First-principles data

## cyclo[CH2CH2CH2CH2CH2CH2]_ads → cyclo[CH2CH2CH2CH2CH2CH]_ads + H_ads at the ruthenium (10-11) surface
harmonic transition-state theory on RPBE//rev-vdW-DF2 results
remark: the reactant is unbound in this method, so this means little
log10 of the forward rate constant in s⁻¹ (200 °C): 5.4
log10 of the forward rate constant in s⁻¹ (300 °C): 6.6
log10 of the forward rate constant in s⁻¹ (400 °C): 7.6